Simulation summary

TaW6 [Fmmm] by SevenNet-l3i5 (machine-learned potential) → lowest ω_opt(Γ) (< 0 if imaginary) 35.34 1/cm
Mg6ZnS7 [R-3m] by PBEsol+D3(BJ) → directionally averaged hole effective mass (harmonic mean) 0.894 m_e